Calculated properties

KMnSe2 in I-4m2 | TM | V/N 25 Å³/atom
Na3Ba2CaP2As in Amm2, on the lattice of Na3Ba2CaP2Sb | HISS | calculated Eg (direct) 2.107 eV
TiVCSi in No. 164 | r2SCAN | V/N 12 Å³/atom
C15 Cr₂Zr in No. 227 | PET-OMat-S (machine-learned potential) (remark: without LO-TO splitting) | maximum zone-center phonon frequency (no LO-TO splitting) 332 cm⁻¹
Pt5AlSn in P4/mmm | HSE06 | formation energy per atom -0.7 eV/atom
Sr₂P₂O₇ in No. 12 | optB88-vdW | average electron effective mass 0.47 m0
AlLaPtAu in No. 160 | LDA | DOS within ~0.2 eV of EF 0.601 states/eV per atom | ⟨vF⟩ 5.483 10⁵ m/s
NbRuSi in No. 187, ε_biax = +2% in the (101̄0) plane | HSE06 | calculated electronic band gap 0.0 eV; vs experimental value: unstrained NbRuSi (TiFeSi type, oI36, Ima2): band gap = 0 eV (a metal, no gap)